Calculated properties

| formula | symmetry | case | method | electron effective mass [m0] |
|---|---|---|---|---|
| CSiO4 | C2 | - | DFT (PBE) | 0.59 |
| Zn5SSe2Te2 | Imm2 | -2.4% uniaxial strain along [100] | DFT (PBEsol) | 0.10 |